First-principles data

Crystal  Symmetry  Functional  Unscreened intraband plasma energy [eV]  Unscreened plasma energy (minimum over polarisation directions) [eV]  Lowest plasmon frequency [eV]  Plasmonic figure of merit −ε′/ε″ at 633 nm  Absorptance averaged over the solar spectrum in the opaque limit [%]  Visible light transmittance of a 10 nm film [%]
InZn2Sc  Amm2  r²SCAN  4.63  3.96  13.01  0.16  39  23